IrPtAl2 [P4/mmm], on the lattice of CoPtAl2 by LDA (VWN) => electronic DOS in a window of about ±0.2 eV centered on the Fermi energy 0.491 states/eV per atom, avg. Fermi velocity vF 4.322 10⁵ m/s